Computed values

1. C6H18CaN2O7 [C2/c, #15]: r²SCAN+rVV10 electron effective mass me* along the a direction 2.2 m_e, electron effective mass along b 14 m_e, out-of-plane (⊥ ab) electron effective mass m* 24 m_e
2. ZnCoON [P4/nmm]: r2SCAN in-plane electron effective mass m*ab 2.0 m_e, electron mass parallel to the c-axis 11 m_e
3. C18H28Br2 [P-1]: r²SCAN+rVV10 effective mass mn* for electrons 13° away from the c axis 2.9 m_e, electron mass 16° off the [1−10] direction 5.3 m_e, electron effective mass at 20° from the normal to the ac plane 8.7 m_e
4. C8H6Mn2O6S3 [P2_1/m, #11]: r²SCAN+rVV10 electron effective mass along b 0.69 m_e
5. V2CaRb3O8 [C2/m, #12]: r2SCAN electron mass 20° off the [101] direction 12 m_e, electron effective mass along b 40 m_e
6. Sc2Sr3O5Br2 [I4/mmm, #139]: r²SCAN+rVV10 in-plane electron effective mass m*ab 0.56 m_e
7. C28H28N2O8 [P-1, #2]: r²SCAN+rVV10 electron effective mass at 3° from the b axis 6.4 m_e, mn* at 9° to the bc-plane normal 44 m_e
8. cerium bromide [Cmcm, #63]: r²SCAN+rVV10 electron effective mass me* along the a direction 32 m_e
9. C12H14Cl2N2Sn [P2_1/c, #14]: r²SCAN+rVV10 electron effective mass along b 3.9 m_e, electron mass parallel to the c-axis 4.2 m_e, effective electron mass along a* 33 m_e
10. NaRbCs4Sb2 [P-6m2, #187]: r²SCAN+rVV10 in-plane electron effective mass m*ab 0.19 m_e, electron mass parallel to the c-axis 0.23 m_e
11. PdNaK2F6 [I4/mmm, #139]: r2SCAN in-plane electron effective mass m*ab 2.1 m_e, electron mass parallel to the c-axis 10 m_e
12. HgTiI3 [P-6c2]: r²SCAN+U+rVV10 in-plane electron effective mass m*ab 5.8 m_e, electron mass parallel to the c-axis 2.0 m_e
13. PdSrF6 [R-3m, #166]: r2SCAN in-plane electron effective mass m*ab 3.7 m_e, electron mass parallel to the c-axis 1.4 m_e
14. ZrY2Cs2Se6 [C2/m, #12]: r²SCAN+rVV10 electron effective mass along b 0.41 m_e, mn* at 12° to the bc-plane normal 0.88 m_e, effective mass mn* for electrons 12° away from the c axis 1.8 m_e
15. Cs6ZnS4 [P63mc]: r²SCAN+rVV10 in-plane electron effective mass m*ab 0.48 m_e, electron mass parallel to the c-axis 0.57 m_e
16. MnSrCl5 [C2/c, #15]: r²SCAN+U+rVV10 electron mass 5° off the [10−1] direction 13 m_e, electron effective mass along b 21 m_e
17. TcLi2F6 [P-31m, #162]: r2SCAN in-plane electron effective mass m*ab 42 m_e
18. InSr2NaCl6 [R3, #146]: r²SCAN+rVV10 in-plane electron effective mass m*ab 1.3 m_e, electron mass parallel to the c-axis 0.97 m_e
19. SrP2 [P2_1/c, #14]: r2SCAN electron mass parallel to the c-axis 0.30 m_e, effective electron mass along a* 0.93 m_e, electron effective mass along b 1.0 m_e
20. PtSrGeO5 [C2/c, #15]: r2SCAN mn* at 11° to the bc-plane normal 0.59 m_e, electron effective mass along b 0.71 m_e, effective mass mn* for electrons 11° away from the c axis 3.0 m_e
21. GdTlSeS [R3m, #160]: r²SCAN+rVV10 in-plane electron effective mass m*ab 1.6 m_e, electron mass parallel to the c-axis 1.3 m_e
22. SnAuYSeS2 [Cmcm, #63]: r²SCAN+rVV10 electron effective mass along b 0.21 m_e, electron effective mass me* along the a direction 0.33 m_e, electron mass parallel to the c-axis 1.9 m_e
23. TiCs2F7 [C2/c, #15]: r2SCAN electron effective mass along b 8.4 m_e, effective mass mn* for electrons 3° away from the c axis 28 m_e
24. C7H8N2O2 [Cc, #9]: r²SCAN+rVV10 mn* at 10° to the bc-plane normal 1.3 m_e, effective mass mn* for electrons 10° away from the c axis 20 m_e
25. C13H13N3O6 [P-1, #2]: r²SCAN+rVV10 electron effective mass at 10° from the b axis 3.5 m_e, electron effective mass along a direction 12° from [100] 11 m_e
26. TiCs2Br4 [I4/mmm, #139]: r²SCAN+U+rVV10 in-plane electron effective mass m*ab 4.6 m_e, electron mass parallel to the c-axis 6.0 m_e
27. Er2Mo3O10(SeO3)2·H2O [P2_1/m, #11]: r2SCAN electron effective mass along b 0.67 m_e, electron effective mass me* along the a direction 26 m_e
28. AlAuTe2 [I-42m, #121]: r²SCAN+rVV10 in-plane electron effective mass m*ab 0.25 m_e, electron mass parallel to the c-axis 0.86 m_e
29. WInScO6 [P-31c, #163]: r2SCAN in-plane electron effective mass m*ab 1.2 m_e, electron mass parallel to the c-axis 1.3 m_e
30. Tb3NdS6 [P2_1/m, #11]: r2SCAN electron effective mass along b 0.42 m_e, electron mass 4° off the ab-plane normal 0.93 m_e, electron effective mass along a direction 4° from [100] 1.7 m_e
31. KPbPS4 [Pnma]: r²SCAN+rVV10 electron mass parallel to the c-axis 0.41 m_e, electron effective mass along b 0.79 m_e, electron effective mass me* along the a direction 40 m_e
32. Sn3AmI8 [P3m1, #156]: r²SCAN+rVV10 in-plane electron effective mass m*ab 0.28 m_e, electron mass parallel to the c-axis 6.8 m_e